amorphous GaZnO_x (Ga/Zn = 1/5), O atom (bonded to 4 Zn; 3.16 Å from the defect) at interstitial H (charge -1; as H on metal; nearest metals Zn at 1.6 Å, Zn at 1.7 Å, Zn at 2.4 Å, Zn at 2.4 Å and Zn at 3.0 Å) by LAK on r2SCAN geometries (remark: such values missed their lab check; a learned potential made the glass; usually not the lowest form at this charge) → ¹⁷O quadrupolar coupling constant C_Q 2.44 MHz
the reaction C6H6* → cyclo[CCHCHCHCHCH]* + H* on Si/Ti-terminated C54-TiSi2(131) (axes a < b < c) by harmonic transition-state theory on optB88-vdW//rev-vdW-DF2 (remark: the same calculation in rev-vdW-DF2 missed its lab check on barriers) → 200 °C forward rate constant, log10(k/s⁻¹) -1.2, 300 °C forward rate constant, log10(k/s⁻¹) 1.3, 400 °C forward rate constant, log10(k/s⁻¹) 3.0, log10 of the backward rate constant in site⁻¹ s⁻¹ at 300 °C and unit coverages 2.0, log10 of the reactive sticking probability at 300 °C -3.7
a bilayer of SnSSe (S-Sn-Se from the bottom) on SnSe2 sliding from AbC AcB to AbC BaC stacking, sites lettered from the bottom, anions in capitals, strained to a common lattice by r2SCAN+rVV10 (remark: not checked against measurements) → in-plane lattice constant 3.774 angstrom, SnSe2 layer strain (biaxial) -1.08 %, (a − a_0)/a_0 of the SnSSe (S-Sn-Se from the bottom) layer under biaxial strain 1.02 %, lone-SnSSe-layer potential step magnitude on this lattice 0.300 V, change in the electrostatic potential step (top vacuum minus bottom vacuum) -42.8 mV, switchable 2D sheet polarization (half the size of the change in dipole per area normal to the plane) 0.190 pC/m
(110) surface of silicon with every outermost atom terminated by a single hydrogen atom, etch step (*Si)(*SiH)SiF2 + F2(g) → (*Si)SiF3 + *SiHF (F2 breaking the Si-Si chain bond; once the site has reacted with 1 HF), 1.25 nm² cell by r2SCAN+rVV10 (remark: its k-points omit Γ, so the gap may be too wide) → energy of the highest occupied state of the initial slab, referenced to vacuum -5.50 eV, lowest unoccupied orbital energy of the initial slab on the absolute vacuum scale -3.45 eV
In-doped GaN (P63mc, 6.25% of Ga sites substituted, 2.7×10²¹ cm⁻³), periodic array of neutral dopants, at the undoped r2SCAN lattice, no spin-orbit coupling by TASK on r2SCAN geometries (remark: not checked against measurements) → computed undoped band-gap energy E_g0 2.987 eV, energy separation of filled and empty bands in the doped crystal at the calculated k-points 2.830 eV
vapor-phase conversion of ReCl5 to Re(CH3N(CH3)NH)Cl4 by protonolysis with (CH3)2NNH2 (byproduct HCl) by ωB97M-V//ωB97X-D3(BJ) (remark: this method missed its lab check on activation energies; strong spin-orbit coupling is left out) → activation enthalpy at 298 K relative to the separated reactants on the triplet surface -69.1 kJ/mol
SiH3 adsorbed on Si-precovered Rh(211) with 3.7 Si atoms per nm², 1.07 nm² cell by rev-vdW-DF2 (remark: an adsorbed state may be short-lived) → q_ads (Bader) 0.60 e, work function change upon adsorption, ΔΦ -0.22 eV, highest harmonic vibrational frequency of the adsorbate 2140 1/cm
sapphire (Al2O3), F atom occupying an O lattice site complexed with an O vacancy (F_{O}–V_{O}), net spin 1 μB at charge 0 and 0 μB at charge -1 by HISS (remark: such values missed their lab check) → vertical emission energy for radiative capture of an electron by the defect in charge state 0 0.18 eV, vertical absorption energy for exciting an electron from the defect at charge -1 to the conduction band 3.01 eV, photon energy of vertical emission on hole capture at charge -1, if radiative 6.44 eV, vertical optical ionization energy, hole to the valence band, initial charge state 0 9.27 eV
pristine GaN(10-10), N atom (in C6H16NSi; bonded to 2 C and Si, and to Ga of the surface) of reacted SiH3(NiPr2) (split into C6H16NSi (on Ga and N) and H (on Ga)), coverage 1.01 per nm² by r2SCAN on r2SCAN+rVV10 geometries (remark: other products may be lower) → net Bader charge of the nitrogen atom in the ground state -1.42 e, Bader charge on N in the core-hole state, including the charge of the hole -1.28 e, core-hole-induced increase in the adsorbate's Bader electron count (overestimates CT) 0.26
amorphous InGaZnO_x (In/Ga/Zn molar ratio 1/3/2), Zn atom (bonded to 4 O; 3.16 Å from the defect) at an O vacancy (charge 0; the missing O was bonded to 1 In and 2 Ga; nearest metals Ga at 1.6 Å, Ga at 1.8 Å, In at 2.5 Å, Ga at 3.0 Å and Zn at 3.2 Å) by HSE06 on r2SCAN geometries (remark: such values missed their lab check; a learned potential made the glass) → C_Q (e²qQ/h) of ⁶⁷Zn 14.5 MHz
amorphous InGaZnO_x (In/Ga/Zn molar ratio 4/1/1), O atom (bonded to 4 In at 2.19 to 2.22 Å), defect-free, quenched sample 5 by LAK on r2SCAN geometries (remark: such values missed their lab check; a learned potential made the glass) → ¹⁷O quadrupolar coupling constant C_Q 3.39 MHz
a free-standing (10-10) film of 6 cation layers cut from wurtzite (P63mc) AlN, 3×2 cell, bare, doped with 1 Sc for Al per 92 Å² cell, dopants in the outermost cation layer by one-shot HSE06 on r2SCAN+rVV10 orbitals and geometries (remark: not checked against measurements; the k-mesh can miss a band edge) → IE (dopant-side face) 5.87 eV, ionisation potential of the surface furthest from the dopants 6.45 eV, depth of the conduction band minimum below the vacuum level of the face near the dopants 2.08 eV, electron affinity (E_vac − E_C), far face 2.65 eV, computed E_gap (counting any surface states) 3.79 eV